Calculated properties

[r2SCAN+rVV10 on rescaled r2SCAN geometries] tetragonal Ti2N (P42/mnm, tetragonal), Ar bound to the N vacancy, Ar next to 6 Ti, including the vacancy's formation, Ar taken from Ar gas, removed N referred to the pure element (remark: not checked against measurements): E_sol (no ZPE) = 11.44 eV, solution energy with zero-point vibrational energy (ZPVE) evaluated at the r2SCAN level = 11.50 eV